Compound, Method, Remark, Bond dissociation energy at 0 K [eV]
the gas-phase dissociation Sn(OEt)4 → Sn(OEt)3 + OEt, ωB97M-V//ωB97X-D3(BJ), not checked against measurements; a structure keeps a stray imaginary mode, 3.17
Cr(CO)5(NH3) → Cr(CO)4(NH3) + CO (gas phase), PBE0-D3(BJ)//ωB97X-D3(BJ), not checked against measurements, 1.64